- Re2WTi [Fm-3m]: LDA crystal density 17.16 g/cm^3, ΔE vs. competing phases -55 meV per atom, DOS at the Fermi level 0.31 per eV per atom
- Ni7Re3 [C2/m]: revTPSS crystal density 13.90 g/cm^3, DOS at the Fermi level 0.93 per eV per atom
- Cu4ZrSc5 [P4/mmm]: r²SCAN crystal density 5.17 g/cm^3, ΔE vs. competing phases 20 meV per atom, E_coh 4.35 eV per atom, DOS at the Fermi level 0.74 per eV per atom
- Sn3PtLa3 [C2/m]: r²SCAN crystal density 7.96 g/cm^3, ΔE vs. competing phases 19 meV per atom, E_coh 4.90 eV per atom, DOS at the Fermi level 0.52 per eV per atom
- Bi2SrO6 [P42/mnm], ISPIN = 1: r²SCAN crystal density 7.38 g/cm^3, E_coh 3.97 eV per atom, DOS at the Fermi level 0.04 per eV per atom
- Ta2HfC3 [P-3m1]: r²SCAN crystal density 13.85 g/cm^3, ΔE vs. competing phases -2 meV per atom, E_coh 8.37 eV per atom, DOS at the Fermi level 0.24 per eV per atom
- AgTh2 [I4/mcm]: r2SCAN+rVV10 crystal density 11.50 g/cm^3, ΔE vs. competing phases 20 meV per atom, E_coh 5.35 eV per atom, DOS at the Fermi level 1.21 per eV per atom
- ScZr2Si2 [P4/mbm]: r²SCAN crystal density 5.01 g/cm^3, ΔE vs. competing phases 21 meV per atom, E_coh 5.82 eV per atom, DOS at the Fermi level 0.66 per eV per atom
- AcIr2 [Fd-3m]: r²SCAN crystal density 16.87 g/cm^3, ΔE vs. competing phases -90 meV per atom, E_coh 6.54 eV per atom, DOS at the Fermi level 0.32 per eV per atom
- Nb32CN39 [I4/m], ISPIN = 1: r²SCAN crystal density 7.21 g/cm^3, E_coh 6.77 eV per atom, DOS at the Fermi level 0.159 per eV per atom
- Ni7CdBi16O48 [C2/m]: r2SCAN+U crystal density 8.37 g/cm^3, ΔE vs. competing phases 19 meV per atom, DOS at the Fermi level 0.03 per eV per atom
- HfAl7Ag8Te16 [I-4]: HSEsol crystal density 5.63 g/cm^3, ΔE vs. competing phases 63 meV per atom